Calculated properties

Calculations on In replacing Ga adjacent to Zn replacing Ga in GaN (charge 0, spin 1/2, about Cs symmetry, nucleus: Ga with 4 N at 1.94 to 1.96 Å, 1.94 Å from the atom with the most spin) with r²SCAN on HSE06 geometries yield a nuclear quadrupole coupling constant (NQCC) of gallium-69 of 8.98 MHz and a ∫(ρ↑ − ρ↓) dV over the atom's Voronoi cell of -0.005 electrons.